Calculated properties

r2SCAN gives Ni<sub>2</sub>HfGa (110) (Fm-3m, no. 225) (Ni<sub>2</sub>HfGa-terminated, with Ni<sub>2</sub>HfGa beneath) a WF of 4.12 eV.